DFT results

| crystal | symmetry | functional | result |
|---|---|---|---|
| CeAg3Cl8 | #166 | r2SCAN+rVV10 | mean Bader basin volume V$_{Bader}$ of Ag 18.2 Å^3; mean Bader basin volume V$_{Bader}$ of Ce 17.5 Å^3; mean Bader basin volume V$_{Bader}$ of Cl 28.6 Å^3 |
| Cs$_{2}$MnRhH$_{6}$ | P$\bar{3}$m1, No. 164 | r2SCAN | EFG V$_{zz}$ (Cs) 7.39 ×10²¹ V/m²; Cs quadrupolar asymmetry parameter η$_{Q}$ 0.13; unsigned quadrupole coupling constant (QCC) of Cs 0.613 MHz; highest ν$_{NQR}$(Cs) 0.131 MHz; EFG V$_{zz}$ (Mn) -10.4 ×10²¹ V/m²; Mn quadrupolar asymmetry parameter η$_{Q}$ 0.02 |